DFT results

r2SCAN predicts that the (10-11) surface of Ti7MnFe16Si8 [R3m] has a surface formation energy of 2.65 J m⁻².
r2SCAN gives Li2MgGa(01-12) surface [R-3m] a surface formation energy of 0.70 J m⁻².